First-principles data

Task: estimate the r²SCAN result for MgSnBr₆ (space group R-3) ((0001) biaxial strain, ε∥ = +3%, ε⊥ = 0).
Answer: strain energy 7.154 meV/atom and average in-plane stress (tensile positive) 1.190 GPa

Task: estimate the GGA-PBEsol result for Li₂MgCdBiSb (space group Pmm2) ([001]–[100] shear strain: +5.4%).
Answer: strain energy 5.974 meV/atom and shear stress component 1.417 GPa

Q: What does MACE-MPA-0 (machine-learned potential) give for chalcopyrite magnesium silicon diphosphide ([100]–[001] shear strain: +1.5%)?
A: The strain energy is 0.679 meV/atom and the shear stress component is 0.688 GPa.

Q: What does LDA give for PbAt₂ (space group P6₃mc) (under uniaxial strain of +2.4% in the [11-20] direction, other dimensions fixed)?
A: The strain energy is 2.160 meV/atom and the uniaxial tensile stress (negative in compression) is 0.678 GPa.

Q: What does GGA-PBEsol give for KNa₄CuO₂Se (space group P4/mmm) (uniaxial strain ε = +1.5% along [001])?
A: The strain energy is 1.113 meV/atom and the uniaxial tensile stress (negative in compression) is 1.123 GPa.

Task: estimate the GGA-PBEsol result for KGaSnS₄ (space group I-4) ((001) biaxial strain, ε∥ = +1.5%, ε⊥ = 0).
Answer: strain energy 2.030 meV/atom and average in-plane stress (tensile positive) 0.757 GPa

Task: estimate the BLYP result for YAl₃O₆ (space group R3) (under uniaxial strain of +2.25% in the [0001] direction, other dimensions fixed).
Answer: strain energy 4.178 meV/atom and uniaxial tensile stress (negative in compression) 5.893 GPa

Task: estimate the r²SCAN+rVV10 result for Rb₂PbCd₂Se₄ (space group C2/m) (uniaxial strain ε = +3% along [010]).
Answer: strain energy 3.656 meV/atom and uniaxial tensile stress (negative in compression) 1.268 GPa

Task: estimate the WC result for CsBrF₂ (space group Pnnm) (+1% biaxial strain parallel to (010)).
Answer: strain energy 0.403 meV/atom and average in-plane stress (tensile positive) 0.224 GPa

Task: estimate the mBEEF result for cubic boron monoarsenide (space group F-43m) (uniaxial strain ε = +0.8% along [110]).
Answer: strain energy 0.842 meV/atom and uniaxial tensile stress (negative in compression) 2.581 GPa

Q: What does GGA-PBEsol give for Hg₄ZnSe₂Te₃ (space group Imm2) ([001]–[010] shear strain: +1.5%)?
A: The strain energy is 0.469 meV/atom and the shear stress component is 0.325 GPa.

Task: estimate the GGA-PBEsol result for Sr₃Ca₃SnS₈ (space group R-3m) (uniaxial strain ε = -1.5% along [11-20]).
Answer: strain energy 1.266 meV/atom and uniaxial tensile stress (negative in compression) -1.062 GPa